Simulation summary

According to r²SCAN, a Zn atom (bonded to 4 O; 2.28 Å from the defect) at interstitial H (charge -1; as a hydroxyl; nearest metals Zn at 2.3 Å, Ga at 2.3 Å, In at 2.6 Å, Ga at 2.7 Å and Ga at 3.2 Å) in amorphous InGaZnO4 (remark: such values missed their lab check; a learned potential made the glass; it may ionize in a larger cell; metals trap two of the electrons, and in HSE06 such forms are almost never as stable as charge +1; includes a lasting rearrangement of the glass) has a ⁶⁷Zn quadrupolar coupling constant C_Q of -27.4 MHz and a quadrupolar asymmetry parameter ηQ of 0.40.